Calculated properties

isolated TiO2(112) slab of 6 cation layers cleaved from bulk anatase (I41/amd), H2O uptake: 4 per 29 Å² per face; one-shot HSE06 on r²SCAN+rVV10 orbitals and geometries (remark: the same calculation in r2SCAN+rVV10 missed its lab check); surface energy γ (mean of both faces, relative to the crystal and free H2O at 0 K): -0.68 J m-2; ΔE_ads per H2O vs. the bare slab (exothermic if negative): -0.697 eV
F atom transfer from adsorbed SiH3F to the Si-terminated (112) surface of tetragonal MoSi2, leaving SiH3*; optB88-vdW//rev-vdW-DF2 (remark: not checked against measurements); ΔE_r (each adsorbed species calculated separately): -1.12 eV
AlMe2Cl adsorbed on β-Si3N4(10-10) with 4.5 NH2 and 4.5 NH per nm², molecularly adsorbed at 0.76 per nm²; r²SCAN+rVV10; slab deformation energy: 0.49 eV; adsorbate contribution to the deformation energy: 0.63 eV; E_int between the deformed adsorbate and surface: -3.09 eV; nonlocal dispersion component of E_ads: -0.35 eV
clean Mo(110), reaction Mo(NMe2)4 → Mo(NMe2)3* + NMe2* (Mo(NMe2)4 = tetrakis(dimethylamido)molybdenum) at a full inhibitor layer of butanethiol (bound by BuSH → C4H9S* + ½ H2; 5.9 per nm²), less one molecule per cell,, surface cell area 1.54 nm², p = 10 Pa; transition-state theory on optB88-vdW//r²SCAN+rVV10 (remark: not checked against measurements; from a constrained structure, not a true saddle; its electronic state is in doubt; with estimated vibrations); log10(k/s⁻¹) from the adsorbed state at 250 °C: -48.9